First-principles data

formula & symmetry & theory & energy of mixing from InGa2Te2Se and InGa2S2Se in the Cm structure [meV/atom] \\
\hline
monoclinic In2Ga4Te3SSe2 & Cm, no. 8 & r2SCAN+rVV10+SOC & 17.23 \\